First-principles data

r2SCAN+rVV10 predicts that polar orthorhombic (Pca21) ZrO$_2$ with Ga on 6.25% of the cation sites and compensating vacancies on 1.56% of the O sites (in-plane lattice fixed to the polar phase's (111) plane at -1% biaxial strain, most stable orientation of this phase, one Zr$_{30}$Ga$_2$O$_{63}$ special quasirandom structure) (remark: not checked against measurements; the polar phase is strongly distorted; the best-oriented polar phase is strongly distorted) has an energy difference from the polar Pca2_1 film, E − E$_{film}$(Pca2_1) of 0.0 meV per formula unit.
r2SCAN predicts that Hf$_{0.5}$Zr$_{0.5}$O$_2$ in the monoclinic P21/c phase (in-plane lattice fixed to the polar phase's (011) plane at -2% biaxial strain, most stable orientation of this phase, one Hf$_{16}$Zr$_{16}$O$_{64}$ special quasirandom structure) (remark: not checked against measurements) has an energy difference from the polar Pca2_1 film, E − E$_{film}$(Pca2_1) of -52.1 meV per formula unit.
PBEsol predicts that antipolar orthorhombic Pbca ZrO$_2$ with an indium cation fraction of 6.25% and a compensating oxygen-vacancy concentration of 1.56% of O sites (in-plane lattice fixed to the polar phase's (111) plane at +2% biaxial strain, most stable orientation of this phase, one Zr$_{30}$In$_2$O$_{63}$ special quasirandom structure) (remark: not checked against measurements) has an energy difference from the polar Pca2_1 film, E − E$_{film}$(Pca2_1) of -0.2 meV per formula unit.
LDA predicts that Ca-doped monoclinic Hf$_{0.5}$Zr$_{0.5}$O$_2$ (P21/c) with Ca on 6.25% of cation sites and charge-compensating vacancies on 3.12% of O sites (in-plane lattice fixed to the polar phase's (001) plane at 0% biaxial strain, most stable orientation of this phase, one Hf$_{15}$Zr$_{15}$Ca$_2$O$_{62}$ special quasirandom structure) (remark: not checked against measurements) has an energy difference from the polar Pca2_1 film, E − E$_{film}$(Pca2_1) of -24.0 meV per formula unit.
PBEsol gives tetragonal (P42/nmc) Hf0.5Zr0.5O2 with Sr on 3.12% of the cation sites and compensating vacancies on 1.56% of the O sites (clamped to the polar phase's (111) plane at -1% biaxial strain, in its own lowest orientation, one quasi-random Zr16Hf15SrO63 cell) (remark: the same calculation in r2SCAN+rVV10 missed its lab check; the tetragonal cell is distorted, and is tetragonal only on average) an energy difference from the polar Pca2_1 film, E − E$_{film}$(Pca2_1) of 26.3 meV per formula unit.